DFT results

NaCl-type ThSe was studied in GGA-PBEsol, where its crystal density equals 10.20 g/cm3, its energy relative to the most stable decomposition products equals -92 meV atom⁻¹ and its total density of states (TDOS) at EF equals 0.74 per eV per atom. As measured, ThSe (Fm-3m) has a density of 10.16 g/cm³ (NaCl type, X-ray density, X-ray diffraction). Within r²SCANh, Bi2BeO4 [Fddd] is found to have a volume per atom of 13.5 Å3/atom. TlAl3Te5 [No. 198] was studied in Boltzmann equation in r²SCAN, where its off-diagonal share of κ_lat at room temperature with the r2SCAN meta-GGA equals 24 %, its ratio of κL in the most conductive direction to that in the least conductive at room temperature (Boltzmann transport, r²SCAN) equals 1.00, its lowest directional κL at room temperature (r2SCAN, phonon BTE) equals 0.52 W m-1 K-1, its mean relative phonon linewidth at room temperature (r2SCAN) equals 1.9 % and its average lattice thermal conductivity at room temperature from the Boltzmann transport equation with r2SCAN equals 0.52 W m-1 K-1. SrZnOTe [No. 186] (carriers: holes) was studied in full matrix elements in PBEsol, on HSE06's bands, where its hole mobility μh (full matrix elements) equals 57 cm²/(V s).